crystal & symmetry & system & method & remark & polaron stabilization energy [eV] \\
\hline
Al$_2$GeSe & I$\bar{4}$2d, No. 122 & self-trapped electron polaron & DFT (r2SCAN) & no self-trapped carrier was found & 0.00 \\